First-principles data

Formula, Space group, Case, Method, Remark, Result
hexagonal indium nitride, "P63mc, no. 186", "Si on N's site at the I2 stacking fault on (0001), in the q = -1 charge state", r2SCAN meta-GGA, not checked against measurements, "segregation energy (on the site nearest the fault plane, negative if bound, from the side of the polar fault on which the guest's energy is lower) -0.089 eV"
removal of one chlorine atom from an isolated BCl2 molecule to leave BCl, -, -, ωB97M-V//ωB97X-D3(BJ), not checked against measurements, bond dissociation energy at 0 K 3.38 eV
2H-tungsten disulfide, "P63/mmc, no. 194", Gd-on-W substitution, G₀W₀@r2SCAN + r2SCAN+rVV10 relaxation energies, the carriers may be the host's own; not converged with the cell's size; not checked against measurements; 4f levels left out, transition level above valence band (-1/-2) 0.94 eV
polar o-HfO2 with 3.12% of the cations replaced by Sr and 1.56% of the O sites left vacant as compensation, -, "(001) layer biaxially strained by +1%, one Hf31SrO63 quasirandom cell, no configurational averaging", r2SCAN+rVV10, -, mean Bader charge of Sr 1.59 e; mean Bader charge of Hf 2.73 e; mean Bader charge of O -1.37 e
Si-doped polar orthorhombic HfO2 (Pca2₁) with Si on 6.25% of cation sites, -, "epitaxially strained to the (111) plane of the polar phase at -2% biaxial strain, in its own lowest-energy orientation, single Hf30Si2O64 SQS", DFT (PBEsol), not checked against measurements, energy relative to the polar Pca21 film -0.8 meV per formula unit
"second transition state in the aqueous cleavage of the Si-N bond of SiH-NH at a corner of the cage Si4(NH)6, whose other corners bear H (a cluster model of silicon nitride) by HF", -, "3 further explicit waters, etchant at 1 mol/L, associative path; at this point: Si-N breaks", B3LYP-D4/C-PCM, -, Si-N distance (bond to the leaving group) 2.434 Å; magnitude of the imaginary frequency 92 cm-1
amorphous InGaZnO4 of low density (5.24 g/cm³), -, "O atom (bonded to 1 In, 1 Ga and 1 Zn at 1.88 to 2.05 Å), defect-free, quenched sample 8", r2SCAN with semicore states, such values missed their lab check; a learned potential made the glass, quadrupole coupling C_Q of ¹⁷O 4.95 MHz
hafnon (hafnium silicate), -, "H interstitial defect complexed with an Y-on-Hf substitution, q = 0, point group C1", HSE06 at r2SCAN's lattice, -, bond length H-O (at the defect) 0.987 Å; distance H···O (to the nearest acceptor that the defect's H faces) 1.915 Å